DFT results

r2SCAN meta-GGA predicts that Hf2V3Al in R-3m has an avg. Bader vol. (Hf) of 17.2 Å³, an avg. Bader vol. (V) of 16.5 Å³ and an avg. Bader vol. (Al) of 18.1 Å³.
r2SCAN+rVV10 gives the 189Os Mössbauer spectrum of NaAgOsBr6 in P-31c a δ(Os) relative to the ¹⁸⁹Ir source of 1.16 mm/s.